Computed values

Crystal	Space group	Method	Remark	Highest optical phonon frequency at Γ [cm⁻¹]
CsRbI2	P4/mmm	SevenNet-l3i5+D3(BJ) (machine-learned potential)	without LO-TO splitting	69